Calculated properties

DFT-r2SCAN predicts that an O atom (bonded to 1 In and 2 Ga; 2.78 Å from the defect) at interstitial H (charge +1; as a hydroxyl; nearest metals Ga at 2.4 Å, Ga at 2.5 Å, Ga at 2.5 Å, Zn at 2.6 Å and In at 3.1 Å) in amorphous InGaZnO_x (In/Ga/Zn molar ratio 1/3/2) (remark: such values missed their lab check; a learned potential made the glass) has a quadrupole coupling C_Q of ¹⁷O of 4.71 MHz and a field-gradient asymmetry η of 0.40.